Simulation summary

r2SCAN on HSE06 geometries run on zinc-blende silicon carbide, oxygen substitutional on carbon, 3C polytype, charge +1, spin 1/2, about Td symmetry, nucleus: C with 4 Si at 1.89 Å, 5.53 Å from the atom with the most spin, mean of 8 alike (remark: the cell is far too small for this state; in a test radical the isotropic part was over 25% off the all-electron value) finished: isotropic ¹³C hyperfine coupling constant = 13.6 MHz, b(¹³C) (where A∥ = a + 2b) = 0.01 MHz